First-principles data

compound  symmetry  case  method  result
SnZrBa$_2$O$_6$  P4/mmm  -1.2% biaxial strain in the (001) plane  mBJ  electron band mass 0.34 mₑ
SnHfS$_2$Se$_2$  P3m1  -1.5% biaxial strain in the (0001) plane  PBE+D3(BJ)  strain component in the direction normal to (0001) 0.826 %